Calculated properties

Task: estimate the RPBE ΔSCF on r²SCAN+rVV10 geometries result for a surface Rh atom (bonded to 9 Rh, and to Cl of the adsorbate; level with the adsorbate-free surface's top heavy atom; one of 6 alike) beside intact adsorbed WCl6 on clean Rh(111) surface (1.01 nm⁻² coverage) (remark: its lab check passed, but had no case like this; at best metastable, as a reacted form is lower).
Answer: core-level Rh 3d5/2 binding energy (from the Fermi level, calibrated to one measured line) 306.97 eV and core-level Rh 3d5/2 binding-energy shift (relative to the substrate's own line) -0.25 eV